DFT results

* rhombohedral LiNbMoO<sub>6</sub> in R3: r2SCAN maximum electromechanical coupling coefficient k_t² 51.2 %, piezoelectric charge coefficient d<sub>33</sub> along the direction of its maximum 147.7 pC/N, largest e<sub>33</sub> over all crystal orientations 5.53 C/m2, max. clamped-film piezoelectric constant e31,f 8.37 C/m2, g<sub>33</sub>,max 122.9 mV m/N, maximum energy harvesting figure of merit e<sub>31</sub>,f²/ε 94.3 GPa
* LiBF4 in I-4: r2SCAN maximum electromechanical coupling coefficient k_t² 9.5 %, largest e<sub>33</sub> over all crystal orientations 0.14 C/m2, max. clamped-film piezoelectric constant e31,f 0.22 C/m2, maximum energy harvesting figure of merit e<sub>31</sub>,f²/ε 2.0 GPa, d<sub>h</sub> 0.0 pC/N
* rhombohedral perovskite CsGeI<sub>3</sub>: r²SCAN+rVV10 maximum electromechanical coupling coefficient k_t² 13.9 %, piezoelectric charge coefficient d<sub>33</sub> along the direction of its maximum 32.6 pC/N, largest e<sub>33</sub> over all crystal orientations 0.74 C/m2, max. clamped-film piezoelectric constant e31,f 0.20 C/m2, g<sub>33</sub>,max 210.3 mV m/N, maximum energy harvesting figure of merit e<sub>31</sub>,f²/ε 0.2 GPa
* trigonal Li<sub>3</sub>BiBr<sub>3</sub>Cl<sub>3</sub> in P31m: r2SCAN maximum electromechanical coupling coefficient k_t² 7.0 %, largest e<sub>33</sub> over all crystal orientations 0.36 C/m2
* NaLiTa2O4 in R3m: r2SCAN maximum electromechanical coupling coefficient k_t² 2.3 %, piezoelectric charge coefficient d<sub>33</sub> along the direction of its maximum 8.7 pC/N, largest e<sub>33</sub> over all crystal orientations 0.89 C/m2, max. clamped-film piezoelectric constant e31,f 1.11 C/m2, g<sub>33</sub>,max 74.2 mV m/N, maximum energy harvesting figure of merit e<sub>31</sub>,f²/ε 9.7 GPa
* rhombohedral Na<sub>6</sub>As<sub>2</sub>S<sub>7</sub> in R3: r2SCAN maximum electromechanical coupling coefficient k_t² 4.1 %, piezoelectric charge coefficient d<sub>33</sub> along the direction of its maximum 15.5 pC/N, largest e<sub>33</sub> over all crystal orientations 0.38 C/m2, max. clamped-film piezoelectric constant e31,f 0.38 C/m2, g<sub>33</sub>,max 170.7 mV m/N, maximum energy harvesting figure of merit e<sub>31</sub>,f²/ε 1.7 GPa
* hexagonal Nd<sub>3</sub>AgSiS<sub>7</sub> in P6<sub>3</sub>: r²SCAN+rVV10 maximum electromechanical coupling coefficient k_t² 1.6 %, piezoelectric charge coefficient d<sub>33</sub> along the direction of its maximum 7.5 pC/N, largest e<sub>33</sub> over all crystal orientations 0.52 C/m2, max. clamped-film piezoelectric constant e31,f 0.55 C/m2, g<sub>33</sub>,max 55.1 mV m/N, maximum energy harvesting figure of merit e<sub>31</sub>,f²/ε 2.3 GPa
* macedonite (PbTiO<sub>3</sub>): r2SCAN maximum electromechanical coupling coefficient k_t² 50.2 %, piezoelectric charge coefficient d<sub>33</sub> along the direction of its maximum 105.5 pC/N, largest e<sub>33</sub> over all crystal orientations 3.67 C/m2, max. clamped-film piezoelectric constant e31,f 2.62 C/m2, g<sub>33</sub>,max 282.7 mV m/N, maximum energy harvesting figure of merit e<sub>31</sub>,f²/ε 18.7 GPa